First-principles data

Formula & Symmetry & Functional & Remark & Volume per atom [A^3/atom] \\
\hline
AgInSn & P6$_{3}$mc & AM05 & - & 23.8 \\
Cd$_{2}$HgS$_{2}$Se & Imm2 & DFT (PBEsol) & doubtful: it relaxed to a cell whose proportions differ from the given one's by over 8% & 26.0 \\